First-principles data

[DFT-LDA] WMoSe₄ (space group P6̄m2), neutral tungsten vacancy, cell size N_atoms = 24 (remark: doubtful: the moment doesn't fit the electron count, so bands are partly filled on this k-mesh): net spin magnetisation per cell = 0.584 μB, highest spin moment of any atom = 0.062 μB
[r2SCAN meta-GGA] LaYH₆O₆ (space group P6̄), neutral lithium in an interstitial position, cell size N_atoms = 28: net spin magnetisation per cell = 1 μB, highest spin moment of any atom = 0.055 μB
[DFT (PBEsol)] HfTi₃O₈ (space group Cm), niobium dopant on a titanium site (11-fold site), 16.7% Nb doping (remark: doubtful: the moment doesn't fit the electron count, so bands are partly filled on this k-mesh): net spin magnetisation per cell = 0.555 μB, highest spin moment of any atom = 0.156 μB
[PBE0] Na₆PbO₅ (space group I4mm), cadmium dopant on a sodium site (4-fold site), 16.7% Cd doping (remark: doubtful): net spin magnetisation per cell = 0.407 μB, highest spin moment of any atom = 0.092 μB
[DFT (PBE)] Sc₂GaAlO₆ (space group R3), neutral aluminum self-interstitial, cell size N_atoms = 40: net spin magnetisation per cell = 1 μB, highest spin moment of any atom = 0.259 μB
[DFT (PBEsol)] BiSb₃Se₂Te₄, titanium dopant on an antimony site (site 2 of 3) in a sheet, 1 in every 6 substituted (remark: doubtful: the moment doesn't fit the electron count, so bands are partly filled on this k-mesh): net spin magnetisation per cell = 0.778 μB, highest spin moment of any atom = 0.590 μB
[DFT (PBEsol)] Al₂SiO₅ (space group Cmcm), neutral aluminum vacancy, cell size N_atoms = 48: net spin magnetisation per cell = 2.999 μB, highest spin moment of any atom = 0.506 μB
[DFT-LDA] Mo₂S₃Se (space group P3m1), neutral sulfur antisite on the molybdenum site (next to 6 S), cell size N_atoms = 24 (remark: doubtful): net spin magnetisation per cell = 0.001 μB
[mBJ] Si₆Ge₅Sn (space group P3m1), neutral silicon vacancy (site 2 of 6), cell size N_atoms = 36 (remark: doubtful): net spin magnetisation per cell = 0.002 μB
[r2SCAN meta-GGA] SrCu₂S₂ (space group I4/mmm), neutral hydrogen in an interstitial position, cell size N_atoms = 45: net spin magnetisation per cell = 1 μB, highest spin moment of any atom = 0.170 μB
[r²SCAN+D3(BJ)] Ga₁₂SbTe₈Se₃ (space group P3), well-separated dopants (remark: doubtful): net spin magnetisation per cell = 0.250 μB, highest spin moment of any atom = 0.025 μB, pair interaction energy (negative = attractive) = 0.035 eV
[DFT (PBE)] Ba₂PCl (space group R3̄m), selenium dopant on a chlorine site, 1 in every 7 substituted: net spin magnetisation per cell = 1 μB, highest spin moment of any atom = 0.146 μB
[PBEsol+D3(BJ)] SbSI (space group Pnma), Te substituting for I, 12.5% Te (remark: doubtful: the moment doesn't fit the electron count, so bands are partly filled on this k-mesh): net spin magnetisation per cell = 0.766 μB, highest spin moment of any atom = 0.382 μB
[DFT (PBEsol)] GeSiO₄ (space group P2₁), nitrogen dopant on an oxygen site (site 1 of 4), 1 in every 16 substituted: net spin magnetisation per cell = 1 μB, highest spin moment of any atom = 0.296 μB
[DFT (PBEsol)] LiBO2 (space group P21/c), N substituting for O (4-fold site), 1 in 16: net spin magnetisation per cell = 1 μB, highest spin moment of any atom = 0.574 μB
[r²SCAN+rVV10] GeSi5N8 (space group I-4), neutral N vacancy (next to 1 Ge and 2 Si), 28-atom cell: net spin magnetisation per cell = 1 μB, highest spin moment of any atom = 0.176 μB